MoNi₂Si₃ in R3m, Re_Mo, 1 of 4 replaced by HSE (remark: doubtful: it includes the strain energy of another functional's geometry) => substitution energy 0.58 eV
Ti₂Pd₂InSb in Fdd2, Cd_In, 1 of 4 replaced by GGA-PBEsol (remark: doubtful: the moment doesn't fit the electron count, so bands are partly filled on this k-mesh) => net spin moment of the cell 0.518 μB, largest spin moment on one atom 0.097 μB
Ti2Ni in Fd-3m, Nb substituting for Ti (6-fold site), 1 in 16 by TASK => density of states within about 0.4 eV of the Fermi level 1.111 states/eV per atom
Ni₂In₃ in P3̄m1, (112̄0) surface, d_slab = 4.4 Å by r²SCAN (remark: doubtful) => density of states within about 0.2 eV of the Fermi level 0.575 states/eV per atom
ZrTiSiGe in Pm, (0 1 0) surface, d_slab = 5.5 Å by vdW-DF3-opt2 => work function 4.13 eV
ilmenite-type ZnGeO₃, Mn_Ge, 1 of 8 replaced by GGA-PBEsol => calculated widest gap near the Fermi level 2.031 eV, calculated gap between filled and empty levels 2.031 eV
Zr₅Ge₃N in P6₃/mcm, Hf_Zr (8-fold site), 3.33% Hf doping by GGA-PBEsol => density of states within about 0.4 eV of the Fermi level 0.448 states/eV per atom
TlCuSe in P4/nmm, two-dimensional crystal, 2 ML by r2SCAN+rVV10 => mean distance to the nearest neighbour 2.723 Å
TiPdGe in P6̄2m, Pb_Ge (next to 6 Pd and 3 Ti), 16.7% Pb doping by AM05 (remark: doubtful: the average over energy may be far from the value at the Fermi level itself, and can even change the other way) => density of states within about 0.4 eV of the Fermi level 0.665 states/eV per atom
Ga₃Al₂PAs₄ in P1, Te_As (site 4 of 4), 1 of 12 replaced by DFT-LDA (remark: doubtful: it includes the strain energy of another functional's geometry) => substitution energy 1.05 eV
Cr₄AuGeC₂ in P6̄m2 by MACE-MPA-0 (machine-learned potential) => volume 11.5 Å³/atom
NbIr₂ in I4₁/amd by LDA (VWN) => calculated band gap 0.00 eV
YNbSi in I4/mmm, (100) surface, 7.9 Å film by BEEF-vdW => work function 3.71 eV
Sn2PtSe5S in Cm by r2SCAN+D3(BJ) => energy of mixing from Sn2PtS6 and Sn2PtSe6 in the C2/m structure 14.02 meV/atom
AgIn₃Sn₂S₈ in R3m, Te_S (next to 1 Ag, 2 In and 1 Sn), 1 of 16 replaced by r²SCAN => density of states within about 0.4 eV of the Fermi level 0.088 states/eV per atom
Ga₄BNP₄ in Cm by MACE-MPA-0 (machine-learned potential) (remark: without LO-TO splitting) => top optical phonon 630 cm-1
Sc₂NiAl₈ in P4/mmm, Zr_Sc, 1 of 8 replaced by vdW-DF3-opt1 => density of states within about 0.4 eV of the Fermi level 0.328 states/eV per atom
ordered In₀.₅Al₀.₅Bi in I4̄2d, Sn_In, 1 of 8 replaced by GGA-PBEsol => substitution energy 0.32 eV
ZnGa₂S₄ in P4̄2m, P_S, 1 of 16 replaced by GGA-PBEsol => net spin moment of the cell 1 μB, largest spin moment on one atom 0.396 μB
AuCuIn in I4mm by GGA-PBEsol => energy of formation -0.07 eV/atom
La₂Sc₂Ge₂N in I4/mmm, (1 0 0) surface, d_slab = 10.9 Å by r²SCAN => density of states within about 0.2 eV of the Fermi level 0.558 states/eV per atom
Ni6Fe4CoPt in P1 by MACE-MPA-0 (machine-learned potential) => bulk modulus 189 GPa
CoAgCu4 in P4mm by WC (remark: doubtful: it includes the strain energy of another functional's geometry) => energy of formation 0.15 eV/atom
Ti₂CoGa in P4/mmm, (1 1 0) surface, d_slab = 9.8 Å by HSE (remark: doubtful: it includes the strain energy of another functional's geometry) => surface energy 1.81 J/m2